First-principles data

At the PET-OMat-S (machine-learned potential) level, Zr2Sn (space group I4/mcm) shows a bulk modulus B of 107 GPa. According to SevenNet-l3i5 (machine-learned potential), TiTe3Se (space group Ama2) (on the lattice of HfTe3Se) has a bulk modulus B of 12 GPa. According to HSE06, TiNb4 (space group C2/m) has a bulk modulus B of 169 GPa. According to r²SCAN, NiAg6Al (space group P4/mmm) has a bulk modulus B of 116 GPa.